Relaxed structures from a DFT study of interstitial H near the interface of HfO2 on In-terminated InAs(001)

They can include metastable forms and reference structures, such as a clean host or a free molecule. Learned potentials proposed many of the starting structures, and made any amorphous part.

A periodic cell (As80H5Hf84In96O190, net moment 1 μB), relaxed in HSE06:
455
Lattice="12.2171 12.2171 0 -12.2171 12.2171 0 -0.5656 0.4822 28.2393" pbc="T T T"
O -11.314 12.966 0.046
O 0.898 12.966 0.048
In -6.312 15.507 0.224
In 5.903 15.512 0.223
In -0.164 2.765 0.251
In -0.168 14.983 0.252
In -3.61 6.887 0.413
In 9.308 11.896 0.449
In -3.61 19.1 0.414
In -2.911 11.896 0.455
In -9.345 12.335 0.742
In 2.873 12.34 0.738
In 2.733 6.537 0.774
In 2.728 18.757 0.77
As -1.568 7.959 1.623
As -1.561 20.171 1.612
As 1.21 4.632 1.74
As -4.848 4.911 1.729
As 1.207 16.853 1.737
As -4.846 17.124 1.732
As -4.854 10.796 1.788
As 7.368 10.793 1.786
As -7.705 8.029 1.865
As 4.517 8.026 1.87
As -1.835 13.832 1.854
As 10.384 13.829 1.85
As -7.644 13.905 1.93
As 4.573 13.908 1.928
As 1.321 10.708 2.039
As 1.32 22.913 2.03
In -0.326 6.226 3.216
In 9.03 9.285 3.245
In -0.322 18.448 3.22
In 2.9 3.236 3.264
In -3.201 9.287 3.255
In -3.356 15.505 3.272
In 2.897 15.459 3.258
In 8.857 15.502 3.262
In -6.34 6.342 3.368
In 5.884 6.338 3.375
In -6.242 12.332 3.435
In 5.976 12.331 3.428
In 12.001 12.335 3.362
In -0.215 12.352 3.374
In 2.9 9.281 3.513
In 2.897 21.495 3.516
As 1.363 1.679 4.793
As -1.78 4.718 4.821
As 1.275 7.676 4.832
As -4.745 7.823 4.846
As 7.505 7.812 4.838
As 1.353 13.933 4.807
As -1.776 16.944 4.83
As 1.273 19.896 4.84
As 4.343 4.784 4.856
As -1.776 10.842 4.871
As 10.445 10.835 4.872
As -4.763 13.939 4.894
As 7.455 13.936 4.889
As 4.342 17.001 4.851
As -7.79 10.851 4.972
As 4.432 10.852 4.968
In -0.188 3.175 6.296
In -0.205 9.281 6.323
In -0.185 15.435 6.338
In -0.205 21.501 6.34
In 2.801 6.246 6.423
In -3.288 6.252 6.358
In -6.25 9.312 6.437
In 6 9.308 6.405
In -9.372 12.403 6.393
In -3.253 12.382 6.414
In 2.848 12.422 6.369
In 8.962 12.375 6.41
In -6.343 15.458 6.371
In 5.873 15.456 6.362
In -3.267 18.474 6.387
In 2.807 18.463 6.421
As 1.326 10.838 7.837
As -1.686 1.672 7.882
As 1.254 4.698 7.903
As -1.769 7.794 7.866
As 4.413 7.792 7.865
As -1.688 13.903 7.888
As 4.342 13.95 7.915
As -7.877 13.952 7.922
As -4.831 16.99 7.91
As 7.389 16.983 7.899
As -1.726 19.993 7.903
As 4.38 19.998 7.902
As 1.351 23.015 7.87
As -4.742 10.84 7.976
As 7.476 10.836 7.975
As 1.272 16.967 7.954
In -3.243 3.228 9.333
In 2.939 9.403 9.342
In -3.235 15.463 9.345
In -0.337 6.217 9.379
In -0.21 12.309 9.396
In -6.351 12.382 9.396
In 5.865 12.382 9.391
In 2.878 21.519 9.446
In -0.19 24.518 9.382
In 2.818 3.251 9.473
In 5.86 6.282 9.475
In -3.218 9.276 9.502
In 2.819 15.461 9.466
In -0.224 18.528 9.497
In 5.874 18.499 9.463
In -3.217 21.477 9.49
H 2.499 6.572 9.831
As 1.61 7.503 10.684
As -4.74 13.903 10.812
As 7.445 13.926 10.81
As -10.942 13.873 10.91
As 1.268 13.881 10.911
As -1.845 4.776 10.971
As 4.322 4.798 11.043
As -4.804 7.768 11.029
As -1.52 10.654 10.985
As -7.796 10.808 10.963
As 4.414 10.83 10.976
As -1.814 17.013 10.964
As 4.298 17.044 11.008
As -4.804 19.984 11.03
As 1.33 20.052 11.036
As -1.571 22.918 10.977
In -3.227 12.229 12.171
In 8.953 12.267 12.181
In -6.2 15.486 12.313
In 5.99 15.528 12.313
In -0.29 3.193 12.369
In -9.391 12.342 12.382
In 2.827 12.378 12.395
In -0.295 15.416 12.383
In -3.309 6.28 12.625
In -6.268 9.331 12.589
In 5.945 9.326 12.582
In -3.296 18.491 12.613
In 2.788 18.558 12.638
In 2.819 6.292 12.732
In 0.092 9.326 12.832
In -0.024 21.561 12.757
As -7.72 13.879 13.669
As -1.988 13.896 13.729
As 4.505 13.904 13.673
As 10.226 13.909 13.731
As -4.503 10.795 13.915
As 7.702 10.801 13.911
As 1.22 4.578 14.039
As 1.24 16.82 14.012
As -4.873 16.896 14.127
As 7.339 16.896 14.132
As -1.649 7.636 14.188
As -7.923 7.952 14.178
As 4.292 7.972 14.202
As -10.715 11.044 14.234
As -1.644 19.881 14.174
As 1.554 11.126 14.305
In -6.215 12.352 15.12
In 5.999 12.362 15.121
In -9.124 15.377 15.23
In 3.083 15.391 15.228
In -0.4 0.426 15.306
In -0.395 12.664 15.328
In -0.723 5.539 15.525
In -3.676 14.942 15.496
In 8.53 14.934 15.502
In -0.692 17.764 15.517
In -6.621 18.301 15.486
In 5.591 18.303 15.486
In -2.821 9.469 15.676
In -2.825 21.695 15.668
In -8.983 9.724 15.947
In 3.237 9.767 15.968
O -1.148 10.801 16.031
O -1.156 23.02 16.04
O -2.142 4.12 16.13
O 3.915 4.905 16.052
O -2.126 16.354 16.119
O 3.914 17.126 16.061
O -7.068 10.819 16.224
O 5.169 10.827 16.232
O -5.529 13.906 16.436
O 6.688 13.912 16.44
O -9.515 13.936 16.598
O 2.718 13.959 16.612
O -0.155 1.975 16.792
O -0.147 14.216 16.802
H -3.984 9.329 16.94
H 8.227 9.319 16.924
O -2.797 13.934 17.189
O 9.415 13.92 17.192
O 1.572 9.275 17.315
O 1.573 21.492 17.308
O 5.625 6.333 17.632
O -1.304 8.357 17.595
O 5.627 18.553 17.635
O -1.304 20.569 17.589
O -0.435 5.371 17.691
O -3.777 6.542 17.662
Hf -0.273 10.117 17.733
O -0.43 17.593 17.689
O -3.779 18.76 17.66
Hf -0.274 22.327 17.734
Hf -1.509 3.221 17.832
O -8.09 9.065 17.807
O 4.128 9.075 17.811
Hf -1.505 15.453 17.829
Hf -10.767 13.907 18.027
Hf 1.458 13.921 18.033
Hf 3.866 5.302 18.063
Hf 3.87 17.522 18.069
Hf -6.537 10.372 18.18
Hf 5.686 10.374 18.187
O -11.427 11.946 18.306
O 0.792 11.954 18.307
Hf -6.371 14.041 18.27
Hf 5.844 14.044 18.276
O -7.516 15.589 18.302
O 4.707 15.595 18.314
O 2.283 3.933 18.547
Hf -1.974 6.727 18.505
O -4.681 11.403 18.524
O 7.539 11.398 18.53
O -7.302 12.297 18.492
O 4.917 12.298 18.499
Hf -1.976 18.942 18.506
O -2.097 10.907 18.608
O 10.12 10.899 18.616
O 2.286 16.151 18.555
O 2.296 6.55 18.688
O 2.296 18.769 18.689
Hf -3.137 12.722 18.799
Hf 9.081 12.716 18.805
Hf -5.133 6.815 18.993
O -5.306 8.892 18.993
O 6.913 8.89 18.994
Hf -5.135 19.03 18.991
O -2.471 4.588 19.147
Hf 2.575 8.691 19.083
O -2.47 16.813 19.148
Hf 2.578 20.906 19.082
O 0.113 3.09 19.201
O 0.112 15.318 19.206
O -4.657 14.256 19.26
O 7.559 14.252 19.264
Hf 0.773 5.166 19.436
Hf 0.775 17.387 19.442
O -2.185 14.347 19.644
O 10.031 14.341 19.646
O 0.465 9.621 19.675
Hf -3.577 9.97 19.719
Hf 8.641 9.966 19.727
O -9.605 13.535 19.672
O 2.614 13.537 19.679
O 0.466 21.832 19.674
O -9.317 10.604 19.756
O 2.9 10.604 19.761
O -3.199 7.788 19.863
O -3.198 20.003 19.865
O 4.357 5.139 20.035
O -0.462 6.86 19.978
O 4.359 17.36 20.044
O -0.463 19.078 19.979
O -4.976 5.087 20.083
O -4.977 17.304 20.08
O -7.889 7.934 20.19
O 4.33 7.932 20.189
O -6.88 10.47 20.239
O 5.338 10.469 20.245
Hf -8.73 15.45 20.217
Hf 3.49 15.455 20.224
Hf -3.749 15.728 20.32
Hf 8.466 15.727 20.32
Hf -11.003 11.494 20.404
Hf 1.214 11.5 20.403
O -7.157 14.121 20.416
O 5.06 14.122 20.422
Hf -7.983 12.141 20.454
Hf 4.235 12.141 20.46
O -0.484 12.534 20.591
O 11.734 12.53 20.592
O 9.004 11.849 20.741
O -3.211 11.853 20.733
O 2.142 4.907 20.983
O 2.143 17.128 20.988
Hf -0.685 2.383 21.109
O 1.832 7.864 21.101
Hf -0.684 14.602 21.109
O 1.831 20.08 21.105
O -2 9.541 21.236
O -2.001 21.754 21.241
Hf -0.064 8.424 21.265
Hf -0.065 20.638 21.268
O -0.291 4.541 21.393
Hf 3.458 6.521 21.41
O -0.29 16.761 21.397
Hf 3.459 18.742 21.416
O -5.343 7.318 21.472
Hf -6.606 8.92 21.497
Hf 5.61 8.916 21.5
O -5.343 19.532 21.474
O -4.549 9.776 21.695
O 7.667 9.772 21.699
O 1.21 2.527 21.846
O -9.58 12.183 21.816
O 2.636 12.184 21.82
O 1.212 14.747 21.848
O -6.423 12.358 21.908
O 5.795 12.358 21.911
O -2.497 3.251 21.984
O -3.342 5.869 22.049
Hf -3.348 7.968 22.013
O -5.249 15.517 22.024
O -2.496 15.467 21.984
O 6.967 15.519 22.027
O -3.343 18.082 22.049
Hf -3.349 20.18 22.015
Hf -1.653 11.518 22.087
Hf 10.565 11.516 22.09
O 0.388 10.451 22.17
O 0.389 22.666 22.169
Hf -5.317 5.319 22.329
O -8.493 15.125 22.26
O 3.726 15.128 22.267
Hf -5.319 17.534 22.328
O -7.224 17.837 22.51
O 4.995 17.84 22.515
Hf -6.71 14.188 22.594
Hf 5.507 14.189 22.597
O -1.06 1.176 22.708
O -1.364 7.461 22.654
O -1.055 13.393 22.709
O -1.365 19.673 22.654
Hf -1.661 5.103 22.809
O -7.993 8.068 22.779
O 4.223 8.064 22.779
Hf -1.66 17.32 22.811
Hf 1.413 4.47 22.875
Hf 1.415 16.689 22.879
O -6.637 10.112 23.233
O 5.576 10.112 23.234
Hf -5.077 11.419 23.17
Hf 7.14 11.416 23.17
Hf -9.897 13.678 23.222
Hf 2.32 13.679 23.224
O 2.723 5.895 23.3
O 2.725 18.112 23.306
O -3.193 12.257 23.413
O 9.025 12.253 23.423
O 0.079 5.632 23.827
O 0.079 17.851 23.831
O -3.617 8.073 23.975
Hf -2.388 14.166 23.989
Hf 9.828 14.166 23.993
O -3.617 20.286 23.977
O -1.142 3.522 24.131
O -1.381 10.632 24.054
O -8.133 13.281 24.091
O -5.52 13.292 24.085
O 4.083 13.281 24.094
O 6.698 13.293 24.086
O -1.141 15.739 24.132
O -1.379 22.847 24.055
O 1.886 3.172 24.316
O -5.353 5.355 24.342
O 1.886 15.389 24.32
O -5.353 17.57 24.341
Hf 4.513 6.162 24.419
Hf 0.714 10.603 24.383
O -11.204 12.648 24.35
O 1.015 12.649 24.355
Hf 4.517 18.378 24.424
Hf 0.718 22.819 24.383
Hf -7.957 9.263 24.559
Hf 4.257 9.262 24.561
O -2.39 5.75 24.68
O 0.376 8.599 24.709
O -9.477 10.59 24.711
O 2.738 10.588 24.713
O -2.39 17.966 24.681
O 0.376 20.814 24.706
Hf -1.632 7.84 24.803
Hf -1.631 20.055 24.805
O -3.838 15.246 24.896
O 8.379 15.247 24.897
O -4.47 10.544 24.97
O 7.743 10.54 24.971
O -6.463 7.827 25.063
O 5.752 7.826 25.062
O 3.182 7.659 25.263
O 3.185 19.877 25.264
O -8.091 16.774 25.408
O 4.128 16.773 25.413
O -1.584 13.168 25.529
O 10.635 13.168 25.529
Hf -0.638 4.819 25.713
Hf -4.742 8.587 25.726
Hf 7.473 8.583 25.726
Hf -2.613 11.209 25.665
Hf 9.601 11.208 25.659
Hf -0.638 17.036 25.715
Hf -3.964 4.881 25.883
Hf -3.964 17.096 25.882
O -2.529 9.138 26.042
Hf -8.312 12.256 25.997
Hf 3.903 12.254 25.999
Hf -5.216 14.044 25.955
Hf 6.999 14.046 25.956
O -2.528 21.355 26.041
Hf 1.34 7.382 26.11
O -7.187 10.437 26.063
O 5.027 10.435 26.065
Hf 1.343 19.597 26.105
O 1.368 5.351 26.183
O -0.689 6.828 26.243
O 1.368 17.566 26.184
O -0.689 19.045 26.244
Hf 2.54 3.684 26.284
O 0.225 11.122 26.331
Hf -11.872 13.23 26.297
Hf 0.343 13.231 26.299
Hf 2.54 15.9 26.287
O 0.232 23.339 26.329
O -9.792 13.671 26.481
O 2.425 13.67 26.489
O 0.262 3.135 26.575
O -4.13 6.761 26.624
O 0.262 15.351 26.577
O -4.132 18.976 26.624
O -3.995 12.716 26.658
O 8.221 12.716 26.654
O -6.935 13.466 26.68
O 5.282 13.465 26.681
O -2.186 4.351 26.964
O -5.316 15.86 26.972
O 6.901 15.862 26.973
O -2.187 16.567 26.965
H 2.877 6.72 27.426
H 2.877 18.936 27.426
O -5.304 8.901 27.666
O 6.913 8.898 27.666
O -2.13 11.176 27.678
O 10.089 11.178 27.672
O 0.992 8.454 27.759
O 0.994 20.672 27.751
O -8.71 11.506 27.864
O 3.506 11.504 27.866
O -8.82 16.282 27.974
O 3.394 16.284 27.978
In -0.396 10.036 28.194
In -7.04 10.117 28.22
In 5.178 10.115 28.222
In -0.398 22.248 28.185

A periodic cell (As80H5Hf84In96O190, charge -1), relaxed in HSE06:
455
Lattice="12.2171 12.2171 0 -12.2171 12.2171 0 -0.5656 0.4822 28.2393" pbc="T T T"
O -11.313 12.964 0.048
O 0.899 12.966 0.043
In -6.31 15.507 0.232
In 5.904 15.51 0.23
In -0.161 2.764 0.258
In -0.167 14.982 0.251
In -3.608 6.887 0.415
In -3.608 19.102 0.413
In -2.91 11.896 0.458
In 9.308 11.896 0.455
In -9.344 12.334 0.747
In 2.872 12.339 0.739
In 2.733 6.535 0.777
In 2.735 18.753 0.777
As -1.567 7.959 1.626
As -1.569 20.177 1.625
As 1.211 4.632 1.745
As -4.846 4.912 1.732
As 1.208 16.848 1.736
As -4.84 17.127 1.733
As -4.851 10.794 1.791
As 7.364 10.794 1.788
As -7.699 8.027 1.873
As 4.517 8.027 1.871
As -1.831 13.831 1.857
As 10.385 13.83 1.856
As -7.645 13.904 1.935
As 4.571 13.904 1.933
As 1.32 10.71 2.039
As 1.319 22.918 2.04
In -0.322 6.229 3.226
In -0.323 18.444 3.217
In 2.896 3.233 3.275
In -3.199 9.285 3.265
In 9.014 9.285 3.263
In -3.354 15.504 3.277
In 2.893 15.452 3.267
In 8.858 15.504 3.272
In -6.327 6.343 3.384
In 5.889 6.34 3.377
In -6.241 12.329 3.44
In -0.214 12.349 3.384
In 5.974 12.328 3.438
In 12.003 12.343 3.38
In 2.895 9.281 3.516
In 2.899 21.495 3.521
As 1.358 1.692 4.817
As -1.785 4.727 4.827
As 4.356 4.779 4.85
As 1.272 7.686 4.836
As 1.355 13.924 4.823
As -1.775 16.946 4.833
As 4.34 16.999 4.848
As 1.274 19.889 4.834
As -4.727 7.818 4.867
As 7.481 7.822 4.864
As -1.769 10.836 4.879
As 10.441 10.836 4.877
As -4.759 13.937 4.895
As 7.454 13.934 4.893
As 4.425 10.849 4.975
As -7.792 10.853 4.978
In -0.191 3.207 6.322
In -0.188 15.433 6.345
In -0.205 21.493 6.335
In 2.807 6.24 6.405
In -3.249 6.273 6.403
In -6.245 9.315 6.44
In -0.219 9.27 6.356
In 5.96 9.307 6.45
In -9.358 12.417 6.411
In -3.253 12.375 6.416
In 2.843 12.403 6.397
In 8.966 12.381 6.422
In -6.349 15.441 6.38
In 5.87 15.457 6.365
In -3.266 18.482 6.389
In 2.808 18.461 6.422
As -1.684 1.677 7.896
As 1.267 4.74 7.904
As -1.682 7.74 7.934
As 4.374 7.77 7.907
As 1.348 10.796 7.868
As -1.686 13.894 7.893
As 4.347 13.943 7.921
As -7.894 13.979 7.943
As -4.822 16.983 7.899
As 7.386 16.985 7.889
As -1.731 20.003 7.909
As 4.381 19.995 7.899
As 1.352 23.003 7.853
As -4.735 10.835 7.983
As 7.475 10.836 7.98
As 1.272 16.965 7.956
In 8.953 15.444 9.341
In -3.232 15.463 9.346
In -0.189 12.298 9.388
In -6.361 12.39 9.378
In 5.867 12.373 9.409
In 2.878 21.518 9.441
In -0.206 24.476 9.376
In 2.744 3.28 9.528
In 5.877 6.272 9.47
In -3.2 9.237 9.475
In 2.871 9.3 9.45
In 2.823 15.457 9.467
In -0.223 18.533 9.494
In 5.874 18.493 9.462
In -3.222 21.486 9.51
In -0.179 6.221 9.572
As -4.767 13.926 10.807
As 7.443 13.916 10.825
As -10.91 13.756 10.887
As 1.274 13.874 10.912
H 1.215 4.67 10.956
As -1.922 4.806 10.959
As 4.317 4.824 11.018
As -4.811 7.773 11.022
As 1.334 7.85 11.049
As -1.576 10.697 10.976
As -7.779 10.794 10.952
As 4.42 10.801 10.965
As -1.811 17.014 10.962
As 4.299 17.04 11.01
As -4.805 19.983 11.033
As 1.329 20.054 11.035
As -1.595 22.927 11.004
In 0.109 3.566 12.053
In -3.265 12.266 12.175
In 9.033 12.371 12.252
In -6.222 15.518 12.315
In 5.993 15.524 12.32
In -9.378 12.289 12.393
In 2.826 12.341 12.379
In -0.29 15.416 12.377
In -3.346 6.273 12.628
In 2.775 6.322 12.634
In -6.268 9.324 12.58
In 5.964 9.339 12.595
In -3.289 18.498 12.613
In 2.791 18.562 12.633
In -0.023 9.347 12.754
In -0.02 21.569 12.755
As -1.857 1.892 13.626
As -7.729 13.881 13.655
As -1.987 13.903 13.729
As 4.488 13.889 13.665
As -4.518 10.808 13.912
As 7.717 10.845 13.893
As 1.237 16.825 14.008
As 1.287 4.653 14.126
As -4.87 16.903 14.128
As -1.657 7.658 14.162
As -7.923 7.952 14.179
As 4.307 7.955 14.171
As 1.506 11.041 14.235
As 7.335 16.886 14.152
As -1.649 19.896 14.179
As -10.73 11.044 14.253
In -6.232 12.361 15.118
In 5.993 12.362 15.121
In -9.107 15.372 15.245
In 3.078 15.387 15.218
In -0.462 0.47 15.251
In -0.392 12.636 15.299
In 8.597 14.884 15.437
In -0.723 5.543 15.517
In -3.68 14.948 15.49
In -0.696 17.774 15.509
In -6.614 18.316 15.488
In 5.586 18.296 15.481
In -2.833 9.483 15.645
In -2.848 21.745 15.632
In -8.991 9.729 15.941
In 3.246 9.712 15.938
O -1.155 10.798 16.036
O -1.166 23.046 16.033
O -2.144 4.138 16.139
O 3.962 4.886 16.075
O -2.12 16.353 16.113
O 3.906 17.12 16.06
O -7.073 10.823 16.225
O 5.15 10.823 16.227
O -5.54 13.909 16.439
O 6.686 13.897 16.44
O -9.488 13.93 16.616
O 2.695 13.948 16.593
O -0.151 1.985 16.795
O -0.161 14.185 16.794
H -3.97 9.311 16.926
H 8.253 9.321 16.929
O -2.814 13.942 17.189
O 9.425 13.917 17.192
O 1.578 9.274 17.306
O 1.569 21.493 17.311
O 5.633 6.341 17.643
O -1.294 8.346 17.602
O 5.624 18.549 17.635
O -1.289 20.574 17.602
O -0.436 5.376 17.698
O -3.776 6.541 17.663
Hf -0.274 10.104 17.728
O -0.429 17.596 17.685
O -3.771 18.76 17.66
Hf -0.279 22.341 17.721
Hf -1.508 3.224 17.827
O -8.094 9.066 17.805
O 4.131 9.064 17.809
Hf -1.507 15.447 17.82
Hf -10.767 13.904 18.021
Hf 1.449 13.909 18.025
Hf 3.88 5.302 18.071
Hf 3.869 17.517 18.065
Hf -6.542 10.37 18.177
Hf 5.682 10.372 18.178
O -11.423 11.946 18.311
O 0.793 11.945 18.305
Hf -6.374 14.036 18.272
Hf 5.85 14.041 18.264
O -7.511 15.587 18.325
O 4.702 15.587 18.309
Hf -1.974 6.72 18.511
O -4.682 11.399 18.521
O 7.538 11.399 18.527
O -7.305 12.293 18.498
O 4.918 12.297 18.496
Hf -1.968 18.95 18.5
O 2.287 3.934 18.55
O -2.098 10.902 18.608
O 10.121 10.905 18.616
O 2.283 16.147 18.552
O 2.301 6.55 18.689
O 2.296 18.766 18.689
Hf -3.139 12.718 18.794
Hf 9.079 12.72 18.8
Hf -5.135 6.813 18.988
O -5.305 8.89 18.984
O 6.916 8.892 18.989
Hf -5.125 19.034 18.993
Hf 2.579 8.688 19.078
O -2.47 16.803 19.142
Hf 2.571 20.907 19.077
O 0.114 3.094 19.205
O -2.47 4.589 19.156
O 0.11 15.311 19.196
O -4.661 14.248 19.265
O 7.559 14.253 19.264
Hf 0.776 5.165 19.431
Hf 0.774 17.383 19.434
O -2.185 14.339 19.641
O 10.03 14.342 19.649
O 0.467 9.617 19.672
Hf -3.578 9.967 19.717
Hf 8.641 9.969 19.721
O -9.611 13.531 19.678
O 2.61 13.53 19.671
O 0.462 21.838 19.671
O -9.317 10.599 19.762
O 2.903 10.601 19.758
O -3.2 7.788 19.867
O -3.195 20.005 19.864
O 4.36 5.137 20.048
O -0.462 6.857 19.986
O 4.356 17.353 20.042
O -0.462 19.074 19.981
O -4.977 5.088 20.084
O -4.973 17.302 20.082
O -7.887 7.931 20.189
O 4.33 7.931 20.191
O -6.878 10.466 20.241
O 5.34 10.468 20.241
Hf -8.734 15.447 20.221
Hf 3.486 15.449 20.219
Hf -3.749 15.724 20.314
Hf 8.467 15.727 20.32
Hf -11.003 11.498 20.399
Hf 1.216 11.497 20.396
O -7.163 14.114 20.426
O 5.055 14.119 20.423
Hf -7.984 12.136 20.459
Hf 4.237 12.139 20.455
O -0.482 12.531 20.59
O 11.732 12.531 20.595
O 9.003 11.85 20.741
O -3.211 11.851 20.73
O 2.141 4.908 20.986
O 2.14 17.128 20.983
Hf -0.685 2.385 21.107
O 1.833 7.864 21.104
Hf -0.685 14.599 21.103
O 1.831 20.082 21.101
O -2 9.54 21.237
O -2.001 21.757 21.241
Hf -0.063 8.422 21.264
Hf -0.065 20.642 21.261
O -0.292 4.54 21.4
Hf 3.457 6.521 21.412
O -0.292 16.756 21.394
Hf 3.456 18.739 21.409
O -5.343 7.319 21.476
Hf -6.609 8.916 21.5
Hf 5.61 8.917 21.499
O -5.342 19.534 21.469
O -4.549 9.776 21.695
O 7.667 9.773 21.698
O 1.212 2.527 21.849
O -9.58 12.181 21.821
O 2.638 12.183 21.816
O 1.212 14.744 21.841
O -6.423 12.353 21.913
O 5.796 12.356 21.909
O -2.499 3.251 21.987
Hf -3.348 7.968 22.013
O -5.252 15.516 22.025
O -2.499 15.466 21.98
O 6.965 15.518 22.028
Hf -3.348 20.184 22.013
O -3.343 5.87 22.053
Hf -1.652 11.516 22.083
Hf 10.565 11.517 22.087
O -3.343 18.085 22.051
O 0.388 10.451 22.169
O 0.388 22.666 22.171
Hf -5.318 5.319 22.328
O -8.493 15.127 22.267
O 3.723 15.129 22.265
Hf -5.318 17.533 22.325
O -7.222 17.843 22.515
O 4.994 17.843 22.512
Hf -6.712 14.187 22.595
Hf 5.504 14.189 22.593
O -1.059 1.178 22.709
O -1.364 7.461 22.657
O -1.057 13.394 22.705
O -1.363 19.677 22.654
Hf -1.661 5.103 22.811
O -7.998 8.067 22.78
O 4.222 8.067 22.78
Hf -1.661 17.32 22.808
Hf 1.413 4.47 22.877
Hf 1.414 16.686 22.874
O -6.637 10.108 23.237
O 5.578 10.112 23.235
Hf -5.077 11.416 23.171
Hf 7.141 11.417 23.168
Hf -9.897 13.678 23.223
Hf 2.319 13.677 23.219
O 2.723 5.895 23.303
O 2.723 18.111 23.301
O -3.193 12.256 23.41
O 9.025 12.254 23.422
O 0.078 5.632 23.831
O 0.079 17.848 23.827
O -3.617 8.074 23.977
Hf -2.391 14.165 23.986
Hf 9.828 14.166 23.992
O -3.617 20.289 23.976
O -1.144 3.522 24.135
O -1.382 10.632 24.053
O -8.134 13.279 24.094
O -5.518 13.291 24.087
O 4.081 13.28 24.091
O 6.697 13.292 24.085
O -1.145 15.739 24.13
O -1.38 22.847 24.056
O 1.884 3.172 24.32
O -5.353 5.354 24.342
O 1.882 15.387 24.316
O -5.349 17.569 24.339
Hf 4.512 6.163 24.421
Hf 0.713 10.602 24.38
O -11.204 12.648 24.353
O 1.013 12.647 24.351
Hf 4.513 18.379 24.42
Hf 0.715 22.819 24.382
Hf -7.96 9.262 24.561
Hf 4.257 9.262 24.56
O -2.391 5.751 24.682
O 0.376 8.598 24.71
O -9.479 10.589 24.713
O 2.737 10.589 24.712
O -2.389 17.967 24.68
O 0.377 20.815 24.71
Hf -1.633 7.839 24.804
Hf -1.632 20.056 24.803
O -3.838 15.244 24.897
O 8.378 15.246 24.898
O -4.47 10.544 24.973
O 7.744 10.542 24.971
O -6.465 7.826 25.064
O 5.752 7.826 25.062
O 3.181 7.66 25.265
O 3.182 19.876 25.265
O -8.091 16.773 25.408
O 4.124 16.772 25.405
O -1.585 13.167 25.525
O 10.634 13.168 25.53
Hf -0.639 4.819 25.717
Hf -4.744 8.585 25.726
Hf 7.474 8.585 25.725
Hf -2.613 11.208 25.666
Hf 9.601 11.209 25.662
Hf -0.639 17.036 25.713
Hf -3.966 4.88 25.884
Hf -3.965 17.096 25.88
O -2.528 9.138 26.043
Hf -8.314 12.255 25.999
Hf 3.902 12.254 25.997
Hf -5.216 14.044 25.957
Hf 6.999 14.044 25.956
O -2.529 21.354 26.041
Hf 1.34 7.382 26.112
O -7.189 10.434 26.066
O 5.027 10.435 26.065
Hf 1.34 19.598 26.112
O 1.367 5.35 26.186
O -0.689 6.828 26.245
O 1.367 17.567 26.183
O -0.689 19.044 26.243
Hf 2.54 3.684 26.286
O 0.223 11.122 26.329
Hf -11.872 13.23 26.299
Hf 0.342 13.23 26.295
Hf 2.539 15.899 26.283
O 0.229 23.339 26.331
O -9.792 13.672 26.483
O 2.424 13.67 26.483
O 0.261 3.134 26.579
O -4.132 6.761 26.624
O 0.261 15.351 26.573
O -4.131 18.976 26.623
O -3.994 12.716 26.66
O 8.221 12.716 26.658
O -6.934 13.462 26.681
O 5.281 13.462 26.679
O -2.189 4.352 26.965
O -5.316 15.86 26.973
O 6.898 15.86 26.973
O -2.187 16.567 26.963
H 2.875 6.721 27.428
H 2.877 18.938 27.428
O -5.303 8.9 27.666
O 6.913 8.898 27.665
O -2.129 11.178 27.678
O 10.088 11.177 27.675
O 0.992 8.455 27.759
O 0.992 20.67 27.759
O -8.712 11.504 27.866
O 3.503 11.504 27.864
O -8.816 16.282 27.974
O 3.397 16.281 27.972
In -0.398 10.034 28.197
In -7.039 10.116 28.225
In 5.176 10.115 28.223
In -0.397 22.251 28.194
